Computed values

## RbYbSb (space group P4/nmm)
r2SCAN+rVV10 results
electron effective mass m*: 0.65 mₑ